Calculated properties

* Sb4Se3Te3 (space group Pm), sheet, 2 layers: r²SCAN+D4 electron band mass 0.15 m_e
* monoclinic HfO<sub>4</sub>V(001) surface (space group P2<sub>1</sub>, monoclinic), 5.0 Å film: vdW-DF-cx work function φ 2.84 eV
* monoclinic S<sub>4</sub>SnV (space group C2/m, monoclinic), isolated sheet, 2 layers: rVV10 (remark: doubtful: the cells may differ in a second way, such as a distortion that only some of them made, so their differences needn't come from the stated change) work function φ 6.16 eV
* rock-salt magnesium oxide: PBE0 calculated largest energy gap near the Fermi level 7.426 eV, calculated HOMO-LUMO gap 7.426 eV; vs experiment: band gap = 7.6 eV
* SrHfRu2Ge2 (space group Pmn21), (100) surface, 8.8 Å film: GGA-PBE specific surface energy 1.12 J/m^2
* tetragonal AgCdHf<sub>2</sub> (space group P4mm, tetragonal), Ag<sub>Hf</sub><sup>×</sup> center (next to 4 Ag and 8 Hf), under -1.5% of biaxial strain in the (001) plane, 32-atom cell: vdW-DF-C09 electronic density of states near the Fermi level (within about 0.4 eV) 0.513 states/eV per atom
* orthorhombic cesium telluride(001) surface (space group Pnma, orthorhombic), 11.4 Å film: GGA-PBEsol IP 3.02 eV; vs experiment: Cs2Te (Pnma): ionisation energy = 3.5 eV (photoemission threshold)
* rhombohedral Pt<sub>2</sub>STe (space group R3m, rhombohedral), isolated sheet, 3 layers: PBE+D3(BJ) mean distance to the closest neighbouring atom 2.467 Å, thickness between the outermost atoms 16.80 Å, avg. interlayer spacing 6.436 Å
* orthorhombic perovskite calcium ruthenium trioxide(100) surface, 8.3 Å film: GGA-PBE work function φ 4.36 eV
* hafnium carbide, (001)-oriented film, about 12 Å thick: GGA-PBE work function φ 4.27 eV
* tetragonal Ba<sub>4</sub>BrClF<sub>4</sub>I<sub>2</sub> (space group I4mm, tetragonal): GGA-PBEsol average volume per atom 26.4 Å³ per atom
* trigonal SSe<sub>5</sub>Sn<sub>3</sub> (space group P3m1, trigonal), Va<sub>S</sub><sup>×</sup> center, 36-atom cell: PBE+D3(BJ) average outward displacement of the defect's nearest neighbors 0.042 Å, maximum host-atom displacement 0.685 Å
* orthorhombic Ge<sub>2</sub>Si<sub>4</sub>W<sub>3</sub>(100) surface (space group Fmm2, orthorhombic), 4.6 Å film: optB86b-vdW work function φ 4.86 eV
* tetragonal MoNTi(100) surface (space group I-4m2, tetragonal), 8.4 Å film: GGA-PBEsol mean distance to the closest neighbouring atom 2.032 Å, geometric slab thickness excluding atomic radii 6.808 Å, shortest interatomic distance d<sub>min</sub> 1.984 Å
* orthorhombic C<sub>3</sub>Ta<sub>2</sub>Zr (space group Immm, orthorhombic): r²SCAN lattice constant a 3.206 Å, cell parameter along the b axis 4.545 Å, lattice parameter c 9.634 Å
* wurtzite InN (space group P63mc), O substituting for N, 5.56% O: r²SCAN lattice constant a 3.557 Å, lattice parameter c 5.745 Å, ⟨d⟩ from the doped site to its 4 NNs 2.236 Å, relative change in volume per atom 0.592 %
* Hf2Te2H3F (space group Fmmm): GGA-PBEsol electronic density of states near the Fermi level (within about 0.4 eV) 0.279 states/eV per atom
* wurtzite aluminum nitride (space group P6<sub>3</sub>mc, hexagonal), Al<sub>i</sub><sup>×</sup> center, 48-atom cell: r²SCAN maximum host-atom displacement 0.906 Å
* trigonal Mo<sub>2</sub>STe<sub>3</sub> (space group P3m1, trigonal), Va<sub>S</sub><sup>×</sup> center, 24-atom cell: PBEsol0 (remark: doubtful: the step to a band edge, which was taken from another method's bands, may not hold here) calculated HOMO-LUMO gap 0.000 eV
* rhombohedral C<sub>3</sub>Nb<sub>2</sub>Ta<sub>2</sub>(11-20) surface (space group R3m, rhombohedral), 6.2 Å film: GGA-PBE work function φ 3.86 eV
* orthorhombic C<sub>2</sub>GeSi<sub>3</sub> (space group Pmm2, orthorhombic), Va<sub>C</sub><sup>×</sup> center (site 1 of 3), 24-atom cell: GGA-PBEsol average outward displacement of the defect's nearest neighbors 0.001 Å, maximum host-atom displacement 0.504 Å
* rhombohedral GaInSSe (space group R3m, rhombohedral): PBE+D3(BJ) (remark: without LO-TO splitting) highest-frequency Γ mode without LO–TO splitting 293 1/cm
* stannite Cu2CdSnS4 (space group I-42m), neutral Cd vacancy, 32-atom cell, from the pure elements: WC (remark: doubtful: it includes the strain energy of another functional's geometry) formation enthalpy 2.17 eV
* rhombohedral AlAsBSb(11-20) surface (space group R3m, rhombohedral), 7.8 Å film: r²SCAN+D3(BJ) electron affinity χ 4.34 eV